SiH3SiH2SiH2* → SiH2SiH2* + SiH3* on Si-terminated tetragonal MoSi2(112) | optB88-vdW//rev-vdW-DF2 (remark: not checked against measurements) | ΔE_r (each adsorbed species calculated separately): -0.80 eV
AlCl2* → AlCl* + Cl* on Rh(211) | optB88-vdW//rev-vdW-DF2 (remark: this method puts whole depositions too far uphill) | ΔE_r (each adsorbed species calculated separately): -0.41 eV
decomposition of surface-bound Al(N(CH3)3) to an adsorbed aluminum atom and adsorbed N(CH3)3 on the copper (111) surface | rev-vdW-DF2 (remark: this method puts whole depositions too far uphill) | ΔE_r (each adsorbed species calculated separately): 0.40 eV
the reaction CH3C(CH3)NCCHN* → CH3C(CH2)NCCHN* + H* on Al/Co-terminated CoAl(110) | optB88-vdW//rev-vdW-DF2 (remark: not checked against measurements) | ΔE_r (each adsorbed species calculated separately): -0.04 eV
clean Ru(0001) surface, reaction C4H9S* → C4H8 + SH* at a full inhibitor layer of butanethiol (bound by BuSH → C4H9S* + ½ H2; 5.7 per nm²), 1.57 nm² of surface per supercell | rev-vdW-DF2//r²SCAN+rVV10 (remark: r2SCAN+rVV10 missed its lab check on layers' densities and losses; the product isn't quite the equation's) | reaction energy to the adsorbed products: 0.69 eV | ΔE_rxn to the separated products: 1.07 eV
alpha-cristobalite SiO2 (101) surface, single silanol coverage 4.9 /nm², reaction O-Mo(NMe2)3* → O-MoH(NMe2)2* + MeN=CH2 (β-hydride elimination; following O-H* + Mo(NMe2)4 → O-Mo(NMe2)3* + HNMe2; the grafted Mo is bonded to one O of the surface), slab model with a 1.63 nm² lateral cell | HSE06-D3(BJ)//r²SCAN+rVV10 (remark: not checked against measurements; a structure isn't fully relaxed) | ΔE_rxn (separated products): 2.15 eV | desorption energy of the gas-phase product: 1.22 eV
the reaction SiHOCH(CH2N(CH3)2)(CH3)* → SiOCH(CH2N(CH3)2)(CH3)* + H* on Ni-terminated δ-Ni2Si(100) (axes b < a < c) | optB88-vdW//rev-vdW-DF2 (remark: not checked against measurements) | ΔE_r (each adsorbed species calculated separately): 0.08 eV
surface reaction AlH(CH3)2Br* + TiBr3* → Al(CH3)2Br* + TiHBr3* on the Al-terminated γ-TiAl(110) surface | r²SCAN+rVV10//rev-vdW-DF2 (remark: this method puts whole depositions too far uphill; a bond is so stretched that an adsorbate may be little more than its pieces; the energy of spin polarization is rev-vdW-DF2's; the slab's lower magnetic state isn't used) | ΔE_r (each adsorbed species calculated separately): -0.41 eV
the reaction CNH* → CN* + H* on Si-terminated CoSi2(111) | optB88-vdW//rev-vdW-DF2 (remark: not checked against measurements) | ΔE_r (each adsorbed species calculated separately): 0.01 eV
the reaction SiI2(CH3)2* → SiI2CH3* + CH3* on Mo(110) | RPBE//rev-vdW-DF2 (remark: not checked against measurements) | ΔE_r (each adsorbed species calculated separately): 0.06 eV
CH3NCH* → CH3N* + CH* on Al-terminated θ-CuAl2(001) | optB88-vdW//rev-vdW-DF2 (remark: not checked against measurements) | ΔE_r (each adsorbed species calculated separately): -1.28 eV
H-covered Si0.5Ge0.5(001) 2×1 surface, epitaxially strained by −2.0% to match Si, reaction H* + H* → H2(g) (recombinative desorption) at the two atoms of one dimer (Si-H and Si-H), slab model with a 2.36 nm² lateral cell | HSE06-D3(BJ)//r²SCAN+rVV10 (remark: not checked against measurements; one random arrangement of the alloy) | ΔE_rxn (separated products): 2.14 eV | reaction energy to the adsorbed products, before desorption: 2.06 eV | desorption energy of the gas-phase product: 0.08 eV
AlH2(CH2CHCH2)(a) → AlH2(a) + CH2CHCH2(a), IrAl(110), Al/Ir termination | rev-vdW-DF2 (remark: this method puts whole depositions too far uphill; a bond is so stretched that an adsorbate may be little more than its pieces) | ΔE_r (each adsorbed species calculated separately): -0.38 eV
amorphous SiC:H with a hydrogen content of 42 at.% (simulation cell Si40C44H60), reaction Si-H + HCl → Si-Cl + H2 of one molecule with one Si-H bond, at one 1.49 Å bond picked for a low transition state and for a low product, with the attacked Si bonded to 1 H and 3 C, and the leaving H to 1 Si | r²SCAN+rVV10 (remark: this method missed its lab check on reaction energies; the glass is a bond-switching model) | net reaction energy (zero at infinitely separated molecule and glass, byproduct evolved as free gas, exothermic negative): -1.11 eV
clean W(110) surface, reaction MoO2Cl2 → MoO2Cl* + Cl* at a full inhibitor layer of butanethiol (bound by BuSH → C4H9* + S* + ½ H2; 2.7 per nm²), 1.48 nm² of surface per supercell | r²SCAN+rVV10 (remark: not checked against measurements; the inhibitors move aside, over an unknown barrier) | energy of the adsorbed products relative to the separated reactants: -2.33 eV
CH3C(CH2)2NH2* → CH3C(CH)(CH2)NH2* + H* on the Mo/N-terminated β-Mo2N(001) surface | optB88-vdW//rev-vdW-DF2 (remark: not checked against measurements) | ΔE_r (each adsorbed species calculated separately): 0.09 eV
the reaction Al(CH3)* → Al* + CH3* on Co(0001) | optB88-vdW//rev-vdW-DF2 (remark: this method puts whole depositions too far uphill) | ΔE_r (each adsorbed species calculated separately): 0.62 eV
the reaction RhH(PF3)3* → RhH(PF3)2* + PF3* on Si-terminated MnP-type RhSi(011) (axes b < a < c) | optB88-vdW//rev-vdW-DF2 (remark: this method puts whole depositions too far uphill) | ΔE_r (each adsorbed species calculated separately): -0.58 eV
Ni(111): BHOC(CH3)(CHC(CH3)(O))* -> BOC(CH3)(CHC(CH3)(O))* + H* | RPBE//rev-vdW-DF2 (remark: not checked against measurements) | ΔE_r (each adsorbed species calculated separately): -0.11 eV
amorphous Al2O3 with 7.2 OH per nm², reaction O-H* + Ru(tmm)(CO)3 → O-Ru(CO)3(tmm·H)* (Ru(tmm)(CO)3 = tricarbonyl(trimethylenemethane)ruthenium) at a full inhibitor layer of acetylacetone (enol) (bound by Hacac + OH* → C5H7O2* + H2O; 3.6 per nm²), less one molecule per cell,, 1.11 nm² cell | ωB97M-V//r²SCAN+rVV10 (remark: not checked against measurements; one patch of a glass that a learned potential made; the slab has a lower form) | energy of the adsorbed products relative to the separated reactants: 0.15 eV
the reaction CH3CHCH3* → CH3CCH3* + H* on Si-terminated C54-TiSi2(111) | r²SCAN+rVV10//rev-vdW-DF2 (remark: not checked against measurements) | ΔE_r (each adsorbed species calculated separately): 0.66 eV
reaction TiBr* → Ti* + Br* on Si-terminated TiSi(210) (axes b < c < a) | optB88-vdW//rev-vdW-DF2 (remark: this method puts whole depositions too far uphill) | ΔE_r (each adsorbed species calculated separately): 1.02 eV
H-terminated Si(100)-(2×1), one H per surface dimer atom, reaction Si-H* + Mo(C6H6)2 → Si-Mo(C6H6)(C6H6·H)*, 1.18 nm² of surface per supercell | rev-vdW-DF2//r²SCAN+rVV10 (remark: not checked against measurements; a structure isn't fully relaxed) | energy of the adsorbed products relative to the separated reactants: -0.34 eV
hydroxylated m-ZrO2(-111), bridging OH coverage 4.5 nm⁻², reaction [C4H11O3P]* + Ru(tmm)(CO)3 → [C4H11O3P]Ru(tmm)(CO)2* + CO (Ru(tmm)(CO)3 = tricarbonyl(trimethylenemethane)ruthenium) at a full inhibitor layer of butylphosphonic acid (bound by BuPO3H2 + OH* → PC4H10O3* + H2O; 4.5 per nm²), 1.33 nm² of surface per supercell | r²SCAN+rVV10 (remark: not checked against measurements; the reference layer relaxed to a lower form; the separated products may be too high) | overall energy change of reaction from isolated reactants to isolated products: 1.93 eV